Calculated properties

compound	space group	method	result
CuInO(AsO<sub>4</sub>)	P2<sub>1</sub>/c	r²SCAN+rVV10	theoretical energy band gap 1.12 eV
SrScZrN<sub>3</sub>	P2<sub>1</sub>/m	r²SCAN	atomic volume 13.4 Å³/atom